DFT results

## trigonal MgZn2O3 [No. 156]
MACE-MPA-0 (machine-learned potential) results
mean atomic volume: 12.3 A^3/atom